Simulation summary

Crystal  Space group  Case  Theory  Remark  Energy of formation [eV/atom]
antifluorite dicalcium germanide  -  -  DFT-PBEsol  -  -0.62
Sc2YN3  Immm  -  DFT (LDA)  doubtful: it includes the strain energy of another functional's geometry  -2.15
ReCrO4  C2/m  -  PBE+U  -  -2.14
Hg₂CuSn  Fm3̄m  -  PET-OMat-S (machine-learned potential)  -  0.29
Y2GeSiO7  Cm  -  DFT-r2SCAN  doubtful: it includes the strain energy of another functional's geometry  -3.14
Cs₃Ni₂F₉  P6₃/mmc  -  PBE+U  -  -2.48
CoZrH₃  Cmcm  FM spin arrangement  vdW-DF2  doubtful  -0.39
PtPb₃Se₃Te  P4/mmm  -  DFT-r2SCAN  -  -0.29
YGaAlN3  Imm2  -  DFT-PBEsol  doubtful: it includes the strain energy of another functional's geometry  -1.16
AgTaNbMo3  Cmm2  -  PET-OMat-S (machine-learned potential)  -  0.12
NiCuIn  P3m1  -  DFT-PBEsol  -  -0.06
Hg₆S₃SeTe₂  P3m1  -  PET-OMat-S (machine-learned potential)  -  -0.12